Computed values

At the r2SCAN+rVV10 level, the band of the Mo-N stretch of NH bonded to Mo and Si (mixed with the Si-N stretch of NH bonded to Mo and Si; one mode per cell) at the reacting site after the step N-H* + MoO2Cl2 → N-MoO2Cl* + HCl on silicon (100)-(2×1) surface with one NH2 group and one hydrogen atom per dimer and the groups lined up on one side of the row (1.2 nm² cell) (remark: the product may have lower forms) shows an average length of the bonds undergoing the stretching vibration of 1.908 Å, a Cartesian IFC between the bonded atoms in the bond direction of 20.8 eV/Å² and a share of the assigned vibration in the band of 37 %.
At the rev-vdW-DF2 level, the band of the C-C stretch of CH3 bonded to C (one mode per cell) at the reacting site after the step O-H* + Hf(MeCp)2Me(OMe) → O-Hf(MeCp)2(OMe)* + CH4 on (0001)-oriented α-Al2O3 with a hydroxylated surface (15.3 bridging OH sites/nm²) (1.4 nm² cell) (remark: the product may have lower forms) shows an average length of the bonds undergoing the stretching vibration of 1.502 Å.
According to r2SCAN+rVV10, the band of the O-H stretch of hydrogen-bonded OH2 bonded to Al (the 5th highest in wavenumber of 6 such; one mode per cell) on AlN(0001), with OH on three in four of the top Al atoms and H2O on the rest (1.0 nm² cell) (remark: the slab has an unscreened polarization field) has an average length of the bonds undergoing the stretching vibration of 1.026 Å and a H···O hydrogen-bond length of 1.62 Å.
At the rev-vdW-DF2 level, the band of the antisymmetric N-H stretch of NH2 bonded to Si (one mode per cell) at the reacting site before the step N-HfCl3* + NH3 → N-HfCl2(NH2)* + HCl (earlier: HfCl4 binds at N-H and loses Cl as HCl) on β-Si3N4(0001) with 6.0 NH2 and 6.0 NH per nm² (1.5 nm² cell) shows an average length of the bonds undergoing the stretching vibration of 1.018 Å.
At the GGA-PBEsol level, the band of the N-C stretch of CH2 bonded to C and N (mixed with the N-C stretch of CH3 bonded to N; skeletal bend at Hf bonded to three N and O; one mode per cell) at the reacting site before the step O-H* + O-Hf(NEtMe)3* → (O)2Hf(NEtMe)2* + HNEtMe (earlier: Hf(NEtMe)4 binds at O-H and loses NEtMe as HNEtMe) on SiO2 (amorphous, surface OH: 4.1 nm⁻²) (1.5 nm² cell) (remark: one small patch, and a learned potential made the glass) shows an average length of the bonds undergoing the stretching vibration of 1.455 Å.
According to GGA-PBEsol, the band of the O-H stretch of OH bonded to Hf (3 modes per cell) at the reacting site before the step O-H* + HfI4 → O-HfI3* + HI on hydroxylated m-HfO2(-111) with 2.3 terminal and 2.3 bridging OH groups per nm² (1.3 nm² cell) has an average length of the bonds undergoing the stretching vibration of 0.972 Å.
According to r2SCAN+rVV10, the band of the O-H stretch of OH bonded to two La (mixed with the O-H stretch of OH bonded to three La; one mode per cell) on hydroxylated hexagonal La2O3(0001) surface with 10.0 OH/nm² (1.2 nm² cell) (remark: one of several forms of this termination) has an average length of the bonds undergoing the stretching vibration of 0.962 Å and a Cartesian IFC between the bonded atoms in the bond direction of 49.5 eV/Å².
At the r2SCAN+rVV10 level, the band of the O-H stretch of OH bonded to two Zr (one mode per cell) at the reacting site before the step O-H* + SiMe3(NMe2) → O-SiMe3* + HNMe2 on hydroxylated monoclinic ZrO2(-111) slab carrying 4.5 bridging OH groups per square nanometer (1.3 nm² cell) shows an average length of the bonds undergoing the stretching vibration of 0.964 Å and a Cartesian IFC between the bonded atoms in the bond direction of 48.6 eV/Å².
According to r2SCAN+rVV10, the band of the N-H stretch of NH bonded to N and two Ru (one mode per cell) at the reacting site after the step N2H4 → NHNH2* + H* (N2H4 dissociates at a bond to H) on uncovered (0001) face of ruthenium (1.0 nm² cell) (remark: the product may have lower forms) has an average length of the bonds undergoing the stretching vibration of 1.019 Å and a Cartesian IFC between the bonded atoms in the bond direction of 39.3 eV/Å².
At the GGA-PBEsol level, the band of the O-H stretch of OH bonded to two In (one mode per cell) at the reacting site before the step O-H* + HfCl4 → O-HfCl3* + HCl on hydroxylated bixbyite In2O3(111) surface with 3.4 bridging OH/nm² (1.8 nm² cell) shows an average length of the bonds undergoing the stretching vibration of 0.973 Å.
According to r2SCAN+rVV10, the band of the O-H stretch of hydrogen-bonded OH bonded to two Ga (the 4th highest in wavenumber of 4 such; 2 modes per cell) on hydroxylated β-Ga2O3(010) slab carrying 5.8 bridging and 5.8 terminal OH groups per square nanometer (1.4 nm² cell) has an average length of the bonds undergoing the stretching vibration of 1.008 Å and a H···O hydrogen-bond length of 1.65 Å.
At the GGA-PBEsol level, the band of the symmetric N-C stretch of CH3 bonded to N (mixed with the rock of CH3 bonded to N; one mode per cell) at the reacting site after the step Ge-H* + SiMe3(NMe2) → Ge-NMe2* + SiHMe3 on hydrogen-terminated germanium (100)-(2×1) with one hydrogen atom at each end of every dimer (1.3 nm² cell) (remark: the product may have lower forms) shows an average length of the bonds undergoing the stretching vibration of 1.448 Å.
At the GGA-PBEsol level, the band of the Ta-O stretch of OH bonded to Ta (the higher in wavenumber of 2 such; 3 modes per cell) on Ta2O5 (amorphous, surface OH: 4.7 nm⁻²) (1.3 nm² cell) (remark: one small patch, and a learned potential made the glass) shows an average length of the bonds undergoing the stretching vibration of 1.897 Å.